DFT results

compound & space group & system & functional & remark & result \\
\hline
Co3CdO4 & R3m & - & PBEsol+U & not the ground state & DOS near EF (about ±0.2 eV) 0.042 states/eV per atom; DOS spin polarization near EF 83.69 %; maximum local spin moment 2.685 μB \\
TaMo & Fd-3m & - & GGA-PBEsol & - & DOS near EF (about ±0.2 eV) 0.691 states/eV per atom; average Fermi velocity 6.930 10⁵ m/s; Voigt–Reuss–Hill shear modulus 74.92 GPa; E_Hill 204.0 GPa; single-crystal elastic constant C11 385.6 GPa; single-crystal elastic constant C12 174.9 GPa \\
GaZnIr & P-62m & - & r2SCAN meta-GGA & - & DOS near EF (about ±0.2 eV) 0.362 states/eV per atom \\
Zn4CaSi3 & P4/mmm & - & GGA-PBEsol & - & DOS near EF (about ±0.2 eV) 0.222 states/eV per atom; Voigt–Reuss–Hill shear modulus 29.32 GPa; E_Hill 78.35 GPa; single-crystal elastic constant C11 104.5 GPa; single-crystal elastic constant C12 61.56 GPa; single-crystal elastic constant C13 67.83 GPa \\
K2TiNbO6 & Fm-3m & - & GGA-PBEsol & - & DOS near EF (about ±0.2 eV) 0.465 states/eV per atom; Voigt–Reuss–Hill shear modulus 103.6 GPa; E_Hill 258.6 GPa; single-crystal elastic constant C11 360.5 GPa; single-crystal elastic constant C12 76.92 GPa; single-crystal elastic constant C44 83.76 GPa \\
Hf2Pt2ZnHg & C2/m & +1.6% biaxial strain in the (001) plane & r2SCAN meta-GGA & - & DOS near EF (about ±0.2 eV) 0.352 states/eV per atom; strain-induced change in total energy 6.549 meV atom⁻¹; average in-plane stress (σxx + σyy)/2 (tensile > 0) 3.641 GPa \\
W4MoTa3 & P4/mmm & - & optB88-vdW & - & DOS near EF (about ±0.2 eV) 0.496 states/eV per atom \\
ordered ScSe0.5S0.5 & P63/mmc & - & DFT-LDA & - & DOS near EF (about ±0.2 eV) 0.345 states/eV per atom; relative total energy (R3m phase taken as zero) -37.07 meV atom⁻¹ \\
Ga2Ti6C & Fm-3m & - & GGA-PBEsol & - & DOS near EF (about ±0.2 eV) 1.230 states/eV per atom; DOS spin polarization near EF -23.65 %; Voigt–Reuss–Hill shear modulus 36.56 GPa; E_Hill 100.9 GPa; maximum local spin moment 0.176 μB; Poisson's ratio (Voigt–Reuss–Hill average) 0.380 \\
WAlS4 & Cmmm & +5.4% shear strain between [100] and [001] & HSE06 hybrid DFT & - & DOS near EF (about ±0.2 eV) 0.442 states/eV per atom; strain-induced change in total energy 12.06 meV atom⁻¹; shear component of the stress tensor 3.760 GPa \\
VO & P4/nmm & - & MS-PBEl & - & DOS near EF (about ±0.2 eV) 0.622 states/eV per atom; average Fermi velocity 4.158 10⁵ m/s \\
Ca3Mg3Ga2 & P-62m & - & r2SCAN+D3(BJ) & - & DOS near EF (about ±0.2 eV) 0.485 states/eV per atom \\
In3Ru2Sc3 & P-62m & - & GGA-PBEsol & - & DOS near EF (about ±0.2 eV) 0.700 states/eV per atom; Voigt–Reuss–Hill shear modulus 45.36 GPa; E_Hill 118.6 GPa; single-crystal elastic constant C11 170.9 GPa; single-crystal elastic constant C12 86.64 GPa; single-crystal elastic constant C13 64.54 GPa \\
Ag2Hf & P4/nmm & pressure: 2.5 GPa & r2SCAN meta-GGA & doubtful & DOS near EF (about ±0.2 eV) 0.336 states/eV per atom \\
Ta4MoW5 & P4/mmm & - & HISS+SOC & - & DOS near EF (about ±0.2 eV) 0.513 states/eV per atom \\
Mo3Rh & P63/mmc & - & r2SCAN meta-GGA & - & DOS near EF (about ±0.2 eV) 1.124 states/eV per atom \\